Compound & Method & Adatom–Cu bond length (shortest) at the most stable site [angstrom] & Adatom height at the lowest-energy site, relative to the outermost atom of the clean surface [angstrom] & Bader charge in the ground-state adsorption site [e] & abs(m$_s$) of the adatom from Hirshfeld partitioning, lowest-energy adsorption site [μB] \\
\hline
single antimony atom on the (100) face of copper & r²SCAN+rVV10 & 2.54 & 1.80 & 0.00 & 0.00 \\